First-principles data

Calculations on an O atom (bonded to 2 In and 1 Zn; to 3 In and 1 Zn without the defect; 3.65 Å from the defect) at interstitial H (charge +1; as a hydroxyl; nearest metals In at 2.5 Å, Zn at 2.6 Å, In at 2.6 Å, Zn at 2.7 Å and Ga at 2.9 Å) in InGaZnO₄ in a low-density amorphous state at 5.53 g/cm³ with r2SCAN (remark: such values missed their lab check; a learned potential made the glass; includes a lasting rearrangement of the glass) yield a nuclear quadrupole coupling constant C_Q of ¹⁷O of 5.37 MHz and an asymmetry η_Q of the quadrupole coupling tensor of 0.16.